First-principles data

With DFT (r2SCAN), we obtain for CuAg3Au3In3 in P3m1 (remark: doubtful: it includes the strain energy of another functional's geometry) a formation enthalpy of -0.1 eV/atom.
With optB86b-vdW, we obtain for TaNi6Sb in P4/mmm (remark: doubtful: it includes the strain energy of another functional's geometry) a formation enthalpy of -0.2 eV/atom.
Calculations on RuNi3GeSi3 in R3 with MACE-MPA-0 (machine-learned potential) yield a formation enthalpy of -0.4 eV/atom.
With HSE06+D3(BJ), we obtain for C4H4Br2HgN2 in C2/c a formation enthalpy of -0.1 eV/atom.
With DFT (r2SCAN), we obtain for Rb2TlPO4 in Imm2 a formation enthalpy of -2.2 eV/atom.
Calculations on SrCuIn3 in I4mm with SevenNet-0 (machine-learned potential) yield a formation enthalpy of -0.3 eV/atom.
Calculations on BaHSeBr in P63mc with N12 yield a formation enthalpy of -1.2 eV/atom.
Calculations on CuIn2PSe2 in I-4m2 with DFT (LDA) yield a formation enthalpy of -0.3 eV/atom.
With DFT (PBEsol), we obtain for PbNiC2O6 in R-3m a formation enthalpy of -1.2 eV/atom.
Calculations on Ag3AuIn8 in I4/m with DFT (LDA) (remark: doubtful: it includes the strain energy of another functional's geometry) yield a formation enthalpy of -0.1 eV/atom.
Calculations on Ag8Al3Ga3 in Pm (Pm order with 29% unlike pairs) with PET-OMat-S (machine-learned potential) yield a formation enthalpy of 0.0 eV/atom.
Calculations on Ag2S3 in Immm with DFT (r2SCAN) yield a formation enthalpy of 0.3 eV/atom.